* monoclinic HfO2 (P2_1/c, no. 14), interstitial Ti (Ti_i), q = +3, S = 1/2, approximately C1 symmetry: PBEsol on HSE06 geometries net spin on all the Hf atoms 0.17 electrons, net spin on all the O atoms 0.19 electrons, net spin on all the Ti atoms 0.64 electrons